DFT results

Crystal; Symmetry; Theory; Result
triclinic NiCu3Fr2F10; P-1, #2; r2SCAN+U; magnetisation 0.046 T
triclinic C10H8Cu3I3N2S; P-1, #2; DFT-HSE06; "computed least direct gap 2.17 eV; computed band gap with spin-orbit coupling 2.03 eV; computed least direct gap with spin-orbit coupling 2.09 eV"
hexagonal PtTa4Zr9; P63/mmc, #194; DFT-r2SCAN; states at the Fermi level 1.13 per eV per atom
tetragonal WInBa2O6; I4/mmm, #139; DFT-HSE06; sizes of the largest moments within atomic spheres (W) 0.41 μB